Computed values

crystal	symmetry	theory	result
strontium zinc arsenide (Sr2ZnAs2)	Ibam	r2SCAN+rVV10	closest Zn–As contact distance 2.55 angstrom; closest Sr–Zn contact distance 3.11 angstrom
MgTlIO6	P312	DFT (r2SCAN)	calculated minimum direct energy gap 1.26 eV; calculated Eg^SOC 0.90 eV
Ra2H2Po	I4/mmm	r2SCAN+rVV10	CBM effective mass 0.35 m_0
Li4NiRuO6	C2	r2SCAN+U	mean Bader charge on lithium atoms 0.90 e; mean Bader charge on nickel atoms 1.41 e; mean Bader charge on ruthenium atoms 2.10 e; mean Bader charge on oxygen atoms -1.19 e
Hf-Rh-Ga compound HfRh4Ga3	P4/mmm	DFT (r2SCAN)	volume-normalized absorption cross section of a small nanosphere in water (400–700 nm) 11 μm²/μm³; volume-normalized absorption cross section of a small nanosphere in water (700–1350 nm) 5.7 μm²/μm³
LiAgCaBr4	Imma	r2SCAN+rVV10	average QTAIM atomic volume of Li 3.9 Å³; average QTAIM atomic volume of Ag 24.5 Å³; average QTAIM atomic volume of Ca 13.6 Å³; average QTAIM atomic volume of Br 37.8 Å³
YNiGa6	P4/mmm	DFT (r2SCAN)	atomic volume 17.2 Å3/atom
K3Cu2O4	Cmcm	DFT (r2SCAN)	modulus of rigidity (G) 18.5 GPa; modulus of elasticity 48.8 GPa; transverse contraction ratio 0.32; ρ 3.46 g/cm3; bulk modulus B 44.3 GPa; universal elastic anisotropy index 3.7
scandium platinum silicide (Sc2Pt3Si5)	Cmc2_1	DFT (r2SCAN)	number of 3d electrons per scandium atom in filled states 2.0; occupied Sc 3d band centre relative to EF -3.12 eV; number of 5d electrons per platinum atom in filled states 8.9; occupied Pt 5d band centre relative to EF -5.46 eV; number of 3p electrons per silicon atom in filled states 2.9; occupied Si 3p band centre relative to EF -4.86 eV
Sc6CuP2	P-62m	DFT (r2SCAN)	interband ε2 at 3 eV 9.1; interband ε2 at 5 eV 8.4
Ca2PdAs	P21/m	DFT (r2SCAN)	absorptive part ε2 of the interband dielectric function averaged from 800 to 2500 nm 6.9
yttrium chromium iridium oxide (YCrIrO6)	P-31c	r2SCAN+U	principal EFG component Vzz at the O site 5.99 ×10²¹ V/m²; asymmetry parameter η of the O EFG tensor 0.36; magnitude of the O quadrupole coupling constant 3.71 MHz; highest zero-field quadrupole resonance frequency of the O nuclei 1.09 MHz
Nb-W compound Nb3W	Fm-3m	DFT (r2SCAN)	volume-normalized absorption cross section of a small nanosphere in water (400–700 nm) 12 μm²/μm³; volume-normalized absorption cross section of a small nanosphere in water (700–1350 nm) 4.7 μm²/μm³
BaPuBr4	C2/c	hybrid DFT (HSE06)	calculated minimum direct energy gap 1.33 eV
Ca-Au-Ga compound Ca2Au9Ga3	C222	DFT (r2SCAN)	Fermi-level DOS including spin-orbit effects 0.29 per eV per atom
Ir-V-Ga compound Ir2VGa	P4/mmm	r2SCAN + SOC	magneto-crystalline anisotropy energy density K_MCA 0.45 MJ/m³; magnetic anisotropy energy (MAE) 0.15 meV per magnetic atom